First-principles data

LDA gives the dilithium oxide (001) surface (P42/mnm, #136) (film thickness 12.2 Å) a VBM depth below vacuum of 5.21 eV. LDA predicts that a sheet of AgAuCl4 has a VBM depth below vacuum of 6.91 eV. HSE06 gives the (100) face of zirconium tantalum nitride (ZrTaN3) (Pnma, #62) (film thickness 5.7 Å) a VBM depth below vacuum of 6.19 eV. r2SCAN predicts that Pt replacing Ni (PtNi) in a sheet of tin nickel fluoride (Sn2NiF6) (1 out of 4) has a VBM depth below vacuum of 6.88 eV. LDA gives a free-standing 2D crystal of TiSn3S7Se (Pm, #6) (2 layers thick) a VBM depth below vacuum of 6.25 eV. HSE06 predicts that the Mg2SeTe (11-20) surface (R3m, #160) (film thickness 10.9 Å) has a VBM depth below vacuum of 6.27 eV. r2SCAN gives the (100) surface of Mg2Cd3Te5 (Imm2) (6.9 Å film) a VBM depth below vacuum of 5.71 eV. r2SCAN+SOC predicts that the (010) face of indium gallium phosphide (InGaP2) (Cm, #8) (film thickness 4.0 Å) has a VBM depth below vacuum of 5.70 eV. LDA gives the (11-20) surface of NaLiZnTe2 (P3m1) (8.8 Å film) a VBM depth below vacuum of 5.20 eV. TASK predicts that the (11-20) surface of KClF6 (R-3) (3.7 Å film) has a VBM depth below vacuum of 8.38 eV. SCAN predicts that the (100) face of sodium gallium iodide (Na4GaI5) (C2/m, #12) (film thickness 19.7 Å) has a VBM depth below vacuum of 5.34 eV. HSE06 gives the (010) face of indium gallium aluminum phosphide (InGaAlP3) (Cc, #9) (film thickness 11.9 Å) a VBM depth below vacuum of 5.80 eV.